Calculated properties

Calculations on the (10-11) surface of WAl5 [P6322] (outer planes as cut: Al/Al/Al/Al at depths of 0.0/0.3/0.6/1.0 Å, number 2 by rising energy of 3 such terminations, which differ deeper down) with rev-vdW-DF2 (remark: not checked against measurements) yield a work function Φ of 4.3 eV.
With RPBE, we obtain for the aluminum adatom on the yttrium-terminated (100) face of C15-type Al2Y (without reconstruction, thermodynamically most stable termination) (remark: not checked against measurements; this ideal face wouldn't be stable in equilibrium) an effective formation energy (stoichiometric bulk reference, 300 °C) of 0.16 eV.